Formula & Symmetry & Method & Remark & Result \\
\hline
Al3As2Sb & No. 44 & PBEsol & doubtful & static k value 12 \\
Ba4AsI5 & No. 12 & PBEsol & - & ΔE_f -1.8 eV atom⁻¹ \\